r²SCAN+rVV10 with HSE06 band edges predicts that Lu$_2$O$_3$(110) (Ia-3) with a CuCl(110) (F-43m) overlayer has a VBO (film − the substrate) of 2.24 eV and a CBO (film − the substrate) of -1.12 eV. r²SCAN+rVV10 with HSE06 band edges predicts that Fm-3m CaS(100) on P4/nmm BaHfN2(001), fit 2 has a VBO (film − the substrate) of -2.56 eV and a CBO (film − the substrate) of -1.31 eV. r²SCAN+rVV10 with HSE06 band edges gives Pna21 BiInO3(110) on P21/c NdSe2(100) (remark: 4f levels left out) a VBO (film − the substrate) of -2.12 eV and a CBO (film − the substrate) of 1.27 eV. r²SCAN+rVV10 with HSE06 band edges predicts that ZnF$_2$(100) (P4$_2$/mnm) with a ThOTe(001) (P4/nmm) overlayer has a VBO (film − the substrate) of 4.47 eV and a CBO (film − the substrate) of -1.15 eV. r²SCAN+rVV10 with HSE06 band edges predicts that Fm-3m CaTe(100) on Fd-3m Gd2Ti2O7(100) (remark: 4f levels left out) has a VBO (film − the substrate) of 2.96 eV and a CBO (film − the substrate) of 0.495 eV. r²SCAN+rVV10 with HSE06 band edges gives BaAl$_2$O$_4$(0001) (P6$_3$22) with a Mg$_4$Nb$_2$O$_9$(0001) (P-3c1) overlayer a VBO (film − the substrate) of -0.185 eV and a CBO (film − the substrate) of -0.574 eV. r²SCAN+rVV10 with HSE06 band edges gives Ba$_2$ZrS$_4$(001) (I4/mmm) with a ZnO(10-10) (P6$_3$mc) overlayer a VBO (film − the substrate) of -0.599 eV and a CBO (film − the substrate) of 0.561 eV. r²SCAN+rVV10 with HSE06 band edges gives Fm-3m RbBr(110) on Pbam Ca2SnO4(101) a VBO (film − the substrate) of -0.203 eV and a CBO (film − the substrate) of 0.683 eV. r²SCAN+rVV10 with HSE06 band edges predicts that Fm-3m Li2Te(111) on P-3m1 BaMg2As2(0001) has a VBO (film − the substrate) of -0.978 eV and a CBO (film − the substrate) of 0.369 eV. r²SCAN+rVV10 with HSE06 band edges gives AgAlSe$_2$(103) (I-42d) with a BaF$_2$(110) (Fm-3m) overlayer, lattice match 3 a VBO (film − the substrate) of -2.69 eV and a CBO (film − the substrate) of 3.83 eV. r²SCAN+rVV10 with HSE06 band edges gives R-3m KPrTe2(10-14) on P-421m AgYTe2(100) (remark: 4f levels left out) a VBO (film − the substrate) of -0.160 eV and a CBO (film − the substrate) of 0.00468 eV. r²SCAN+rVV10 with HSE06 band edges predicts that SrS$_2$(112) (I4/mcm) with a BaO(100) (Fm-3m) overlayer, lattice match 4 has a VBO (film − the substrate) of -1.03 eV and a CBO (film − the substrate) of -0.179 eV. r²SCAN+rVV10 with HSE06 band edges gives Fm-3m NaCl(100) on Pa-3 PtP2(100) a VBO (film − the substrate) of -2.26 eV and a CBO (film − the substrate) of 2.67 eV. r²SCAN+rVV10 with HSE06 band edges predicts that MgB$_9$N(0001) (R-3m) with a Si$_2$N$_2$O(100) (Cmc2$_1$) overlayer has a VBO (film − the substrate) of -2.00 eV and a CBO (film − the substrate) of 2.30 eV. r²SCAN+rVV10 with HSE06 band edges gives Al$_2$O$_3$(0001) (R-3c) with a MoSe$_2$(0001) (P6$_3$/mmc) overlayer a VBO (film − the substrate) of 2.03 eV and a CBO (film − the substrate) of -4.77 eV. r²SCAN+rVV10 with HSE06 band edges predicts that Y$_2$O$_3$(110) (Ia-3) with a CuCl(110) (F-43m) overlayer has a VBO (film − the substrate) of 2.42 eV and a CBO (film − the substrate) of -0.898 eV. r²SCAN+rVV10 with HSE06 band edges gives SrSnO$_3$(001) (Pnma) with a SrF$_2$(110) (Fm-3m) overlayer a VBO (film − the substrate) of -1.93 eV and a CBO (film − the substrate) of 3.56 eV. r²SCAN+rVV10 with HSE06 band edges gives P2/c YTaO4(001) on I41/amd LuPO4(110) a VBO (film − the substrate) of 0.735 eV and a CBO (film − the substrate) of -1.92 eV. r²SCAN+rVV10 with HSE06 band edges predicts that CdTe(110) (F-43m) with an AlAs(110) (F-43m) overlayer has a VBO (film − the substrate) of -0.148 eV and a CBO (film − the substrate) of 0.541 eV. r²SCAN+rVV10 with HSE06 band edges predicts that PbTe(100) (Fm-3m) with a NaI(100) (Fm-3m) overlayer, lattice match 2 has a VBO (film − the substrate) of -1.36 eV and a CBO (film − the substrate) of 2.72 eV. r²SCAN+rVV10 with HSE06 band edges predicts that CsH(100) (Fm-3m) with a KMgF$_3$(100) (Pm-3m) overlayer has a VBO (film − the substrate) of -4.35 eV and a CBO (film − the substrate) of 2.23 eV. r²SCAN+rVV10 with HSE06 band edges gives PtP$_2$(100) (Pa-3) with a RbF(100) (Fm-3m) overlayer a VBO (film − the substrate) of -1.78 eV and a CBO (film − the substrate) of 4.21 eV. r²SCAN+rVV10 with HSE06 band edges gives In$_4$Sn$_3$O$_{12}$(001) (P-1) with a CdBr$_2$(0001) (P6$_3$mc) [4H polytype] overlayer a VBO (film − the substrate) of -0.100 eV and a CBO (film − the substrate) of 1.01 eV. r²SCAN+rVV10 with HSE06 band edges gives SrS$_2$(001) (I4/mcm) with a ZnTe(100) (F-43m) overlayer a VBO (film − the substrate) of -0.0833 eV and a CBO (film − the substrate) of -0.425 eV. r²SCAN+rVV10 with HSE06 band edges gives F-43m CdTe(110) on R-3m RbLuS2(10-11) a VBO (film − the substrate) of 0.926 eV and a CBO (film − the substrate) of -1.02 eV. r²SCAN+rVV10 with HSE06 band edges gives Fm-3m MgS(100) on I41/a AgTcO4(001) a VBO (film − the substrate) of 1.58 eV and a CBO (film − the substrate) of 2.89 eV. r²SCAN+rVV10 with HSE06 band edges gives La$_2$SiO$_5$(10-1) (P2$_1$/c) with a CaS(100) (Fm-3m) overlayer a VBO (film − the substrate) of 1.75 eV and a CBO (film − the substrate) of -1.09 eV. r²SCAN+rVV10 with HSE06 band edges predicts that SrTiO$_3$(110) (Pm-3m) with a ZnS(110) (F-43m) overlayer, lattice match 4 has a VBO (film − the substrate) of 1.50 eV and a CBO (film − the substrate) of 1.57 eV. r²SCAN+rVV10 with HSE06 band edges gives Sb$_2$S$_3$(100) (Pnma) with a NaBr(100) (Fm-3m) overlayer a VBO (film − the substrate) of -1.10 eV and a CBO (film − the substrate) of 2.46 eV. r²SCAN+rVV10 with HSE06 band edges gives Fm-3m CaO(100) on P42/ncm AuI(001) a VBO (film − the substrate) of -0.392 eV and a CBO (film − the substrate) of 2.82 eV. r²SCAN+rVV10 with HSE06 band edges predicts that WSe$_2$(0001) (P6$_3$/mmc) with a Cu$_2$CdSiTe$_4$(110) (I-42m) overlayer has a VBO (film − the substrate) of 0.372 eV and a CBO (film − the substrate) of 0.0963 eV. r²SCAN+rVV10 with HSE06 band edges gives RuSi(110) (P2$_1$3) with a SnO$_2$(100) (P4$_2$/mnm) overlayer a VBO (film − the substrate) of -2.82 eV and a CBO (film − the substrate) of -0.667 eV.